| Compound | Case | Method | Remark | Result |
|---|---|---|---|---|
| freestanding (101)-oriented tetragonal HfO$_2$ (P42/nmc) thin film with a thickness of 5 cation layers | indexed in a 3.6 × 3.6 × 5.2 Å basis, double-sided replacement of oxygen with NH, 2 per side per 45 Å² cell | r²SCAN+rVV10 | the same calculation in HSE06 missed its lab check; it may have no barrier to the lower form; sensitive to the arrangement of H; only metastable; the k-mesh can miss a band edge | ionization energy from the bulk VBM averaged over both surfaces 6.70 eV |
| a free-standing (110) film of 6 cation layers cut from tetragonal (P42/nmc) Hf0.5Zr0.5O2 | indexed on a 3.6 × 3.6 × 5.2 Å cell, Hf and Zr in alternate planes, at +1.5% biaxial strain, bare, held to its symmetry | one-shot HSE06 on r²SCAN+rVV10 orbitals and geometries | not checked against measurements; keeps its phase only while its symmetry is held; the k-mesh can miss a band edge | VBM depth below the mean vacuum level of the two faces 8.00 eV; mean electron affinity of the two faces 3.12 eV; calculated energy band gap (counting any surface states) 4.87 eV |
| vacuum-separated ZrO$_2$ (001) slab containing 6 cation planes and constructed from the non-centrosymmetric orthorhombic structure (space group Pca2_1) | c-axis polarization, 27 Å² cell, 2 H$_2$O added to each surface, 1 H⁺ relocated from the positively poled to the negatively poled surface | r²SCAN+rVV10 | not checked against measurements; sensitive to the arrangement of H; the k-mesh can miss a band edge | IP of the P+ surface 6.04 eV; ionization potential (IP) of the negative polar face 5.53 eV; electron affinity E$_{vac}$ − E$_C$ on the side with positive bound polarization charge 1.72 eV; χ (P⁻ surface) 1.21 eV; calculated energy band gap (counting any surface states) 4.32 eV |